{"formula": "Ca2SeTe", "sg": "P4/mmm", "xc": "B1WC", "calculated band gap [eV]": 2.63}